Simulation summary

monoclinic Ba2Ag2S2Se in C2/m
functional: r2SCAN
average high-frequency dielectric constant: 6.036
orientationally averaged refractive index in the long-wavelength limit: 2.457

cubic TiIrAgCu in F-43m
functional: PBEsol
remark: without LO-TO splitting
highest optical phonon frequency at Γ: 243 1/cm

tetragonal CdAl2GeN4 in I-42m
functional: HSE06
me*: 0.26 m_e

trigonal KLiBe2P2 in P-3m1
functional: PBEsol
formation energy: -0.5 eV/atom

tetragonal Si3Ge2Sn in I-4m2, -2.4% uniaxial deformation along [001]
functional: PET-MAD-S 1.6 (machine-learned potential)
energy relative to the unstrained structure: 3.276 meV per atom
σ_uniaxial (tensile > 0): -1.872 GPa

tetragonal Zn2Cu in P4/nmm
functional: PBEsol
remark: without LO-TO splitting
highest optical phonon frequency at Γ: 223 1/cm

monoclinic InGa3P2Sb2 in Pm, -1.5% uniaxial deformation along [100]
functional: HSEsol
volume: 25 Å³/atom

Cd4Hg2SSe5 in P3m1
functional: r2SCAN
remark: doubtful: two programs disagree under PBEsol
isotropic average of the lattice thermal conductivity tensor at 300 K: 1.153 W/m-K
phonon thermal conductivity perpendicular to the c-axis at 300 K: 1.384 W/m-K
lattice thermal conductivity in the c direction at 300 K: 0.692 W/m-K
lattice thermal conductivity (κxx + κyy + κzz)/3 at 300 K with one isotope per element: 1.163 W/m-K

tetragonal FeCoNi2 in P4/mmm
functional: MACE-MPA-0 (machine-learned potential)
modulus of rigidity (Hill average): 97.96 GPa
Hill-averaged Young's modulus: 252.4 GPa
elastic tensor component C11: 276.3 GPa
elastic tensor component C12: 173.0 GPa
elastic tensor component C13: 147.0 GPa
elastic tensor component C33: 302.9 GPa

triclinic Au2Hg2Sc2TeS5 in P1
functional: PBEsol
volume: 24 Å³/atom

trigonal Ga6N5As in P31m
functional: HISS
calculated lowest direct bandgap: 2.776 eV

SrNbNO2 in P4mm, +3% shear strain between [100] and [001]
functional: r2SCAN
static dielectric constant κ: 23